type-II clathrate CsNa2Si17: calculated and measured properties

Debye temperature: calculated: r2SCAN meta-GGA 565 K | measured: 416 K (type-II clathrate, single crystal, single-crystal X-ray diffraction)